Calculated properties

Compound	Space group	Theory	Result
Chevrel phase InMo6S8	-	r²SCAN	signed spin polarisation of the current (majority +, minority −) 0.0 %; ω_p,min over all directions 1.44 eV; intraband plasma frequency maximised over crystal directions 1.95 eV; resistivity–MFP product 40.9 10⁻¹⁶ Ω m²; resistivity times electron mean free path along the axis where the product is smallest 28.6 10⁻¹⁶ Ω m²; resistivity scaling figure of merit ρ_0 × λ (worst axis) 52.2 10⁻¹⁶ Ω m²
Ba4Pd3Si2P3	R3, rhombohedral	r²SCAN	signed spin polarisation of the current (majority +, minority −) 0.0 %; ω_p,min over all directions 1.12 eV; intraband plasma frequency maximised over crystal directions 1.88 eV; resistivity–MFP product 55.2 10⁻¹⁶ Ω m²; resistivity times electron mean free path along the axis where the product is smallest 43.4 10⁻¹⁶ Ω m²; resistivity scaling figure of merit ρ_0 × λ (worst axis) 121.1 10⁻¹⁶ Ω m²
InMoS2	P-6m2	r2SCAN+rVV10	signed spin polarisation of the current (majority +, minority −) 0.0 %; rms Fermi velocity 7.92 10⁵ m/s; ω_p,min over all directions 3.90 eV; resistivity–MFP product 14.9 10⁻¹⁶ Ω m²; resistivity times electron mean free path along the axis where the product is smallest 14.2 10⁻¹⁶ Ω m²; resistivity scaling figure of merit ρ_0 × λ (worst axis) 16.6 10⁻¹⁶ Ω m²
Ir4PtBe7	P4/mmm, tetragonal	GGA-PBE	signed spin polarisation of the current (majority +, minority −) 0.0 %; plasma frequency spread Δω_p (max − min) 4.41 eV
ordered W0.25Mo0.75C	P-6m2, hexagonal	r²SCAN	signed spin polarisation of the current (majority +, minority −) 0.0 %
ScZr3Cd4	I4/mmm, tetragonal	GGA-PBE	signed spin polarisation of the current (majority +, minority −) 0.0 %
Ti3In4	P4/mbm, tetragonal	GGA-PBEsol	signed spin polarisation of the current (majority +, minority −) 0.0 %
Cu3S8	R-3, rhombohedral	r²SCAN	signed spin polarisation of the current (majority +, minority −) 0.0 %
Hf6AlPb2	P-62m, hexagonal	r2SCAN+rVV10	signed spin polarisation of the current (majority +, minority −) 0.0 %; rms Fermi velocity 3.72 10⁵ m/s; ω_p,min over all directions 1.96 eV; resistivity–MFP product 23.3 10⁻¹⁶ Ω m²; resistivity times electron mean free path along the axis where the product is smallest 11.3 10⁻¹⁶ Ω m²; resistivity scaling figure of merit ρ_0 × λ (worst axis) 49.8 10⁻¹⁶ Ω m²
Ba4Pd3Si5	R3, rhombohedral	GGA-PBEsol	signed spin polarisation of the current (majority +, minority −) 0.0 %
ThZr3Se6	C2/m, monoclinic	r2SCAN+rVV10	signed spin polarisation of the current (majority +, minority −) 0.0 %; rms Fermi velocity 4.25 10⁵ m/s; ω_p,min over all directions 1.61 eV; resistivity–MFP product 19.5 10⁻¹⁶ Ω m²; resistivity times electron mean free path along the axis where the product is smallest 13.3 10⁻¹⁶ Ω m²; resistivity scaling figure of merit ρ_0 × λ (worst axis) 65.7 10⁻¹⁶ Ω m²
CsNb6Se8	P-3	r2SCAN+rVV10	signed spin polarisation of the current (majority +, minority −) 0.0 %; rms Fermi velocity 4.68 10⁵ m/s; ω_p,min over all directions 0.35 eV; resistivity–MFP product 57.7 10⁻¹⁶ Ω m²; resistivity times electron mean free path along the axis where the product is smallest 19.7 10⁻¹⁶ Ω m²; intraband plasma frequency maximised over crystal directions 3.43 eV
Ta2BC	Cmcm, orthorhombic	r²SCAN	signed spin polarisation of the current (majority +, minority −) 0.0 %; ω_p,min over all directions 4.94 eV; intraband plasma frequency maximised over crystal directions 5.30 eV; resistivity–MFP product 12.6 10⁻¹⁶ Ω m²; resistivity times electron mean free path along the axis where the product is smallest 12.3 10⁻¹⁶ Ω m²; resistivity scaling figure of merit ρ_0 × λ (worst axis) 13.0 10⁻¹⁶ Ω m²
NaAg2Sb	Cmcm, orthorhombic	r²SCAN	signed spin polarisation of the current (majority +, minority −) 0.0 %
LaAgSb2	P4/nmm, tetragonal	r2SCAN+rVV10	signed spin polarisation of the current (majority +, minority −) 0.0 %
TaNbB4	Immm	r²SCAN	signed spin polarisation of the current (majority +, minority −) 0.0 %; ω_p,min over all directions 7.82 eV; intraband plasma frequency maximised over crystal directions 8.68 eV; resistivity–MFP product 6.7 10⁻¹⁶ Ω m²; resistivity times electron mean free path along the axis where the product is smallest 6.1 10⁻¹⁶ Ω m²; resistivity scaling figure of merit ρ_0 × λ (worst axis) 7.2 10⁻¹⁶ Ω m²